Computed values

[r²SCAN+rVV10] Li3 Sb1 Se3 [Pna21]: shear modulus = 14 GPa, Young's modulus = 35 GPa
[r2SCAN meta-GGA] C2 Ti1 V1 [Fd-3m]: shear modulus = 218 GPa, Young's modulus = 524 GPa
[r2SCAN meta-GGA] Zr3TiN4 [R-3m]: shear modulus = 164 GPa, Young's modulus = 408 GPa
[r2SCAN meta-GGA] K3Sr2P [R-3m]: shear modulus = 4 GPa, Young's modulus = 9 GPa
[r2SCAN meta-GGA] Al3 Hf2 Ti2 [P6/mmm]: shear modulus = 97 GPa, Young's modulus = 231 GPa
[r2SCAN meta-GGA] Be1 Ge1 N4 Si1 Zn1 [I-4]: shear modulus = 139 GPa, Young's modulus = 341 GPa
[r2SCAN meta-GGA] H1 Na1 [F-43m]: shear modulus = 7 GPa, Young's modulus = 18 GPa
[r2SCAN meta-GGA] Al1 B2 Cr1 O6 [R-3]: shear modulus = 140 GPa, Young's modulus = 346 GPa
[DFT (PBEsol)] K1 Po4 Te3 [Pm-3m]: shear modulus = 10 GPa, Young's modulus = 27 GPa
[r2SCAN meta-GGA] Al1 Li2 Mg12 O16 Sc1 [R-3m]: shear modulus = 123 GPa, Young's modulus = 292 GPa
[r2SCAN meta-GGA] Mo1 O4 Pd2 [C2/c]: shear modulus = 41 GPa, Young's modulus = 109 GPa
[r²SCAN+rVV10] As1 Ga1 Se1 Si1 [R3m]: shear modulus = 24 GPa, Young's modulus = 58 GPa